Computed values

Task: estimate the r²SCAN result for an O atom (bonded to 2 Ga and 2 Zn; 3.58 Å from the defect) at interstitial H (charge +1; as a hydroxyl; nearest metals Zn at 2.4 Å, Ga at 2.5 Å, Ga at 2.5 Å, In at 2.6 Å and In at 3.0 Å) in underdense amorphous InGaZnO4 of density 5.53 g/cm³ (remark: not checked against measurements; a learned potential made the glass; without the cell's charged background, about 0.2 eV higher per unit of positive charge; with the core hole its sign may differ).
Answer: O 1s XPS binding energy shift (initial-state approximation) referenced to the mean of all O sites in the defect-free film 0.66 eV and initial-state O 1s core-level binding energy shift relative to the same atom in the defect-free structure 0.03 eV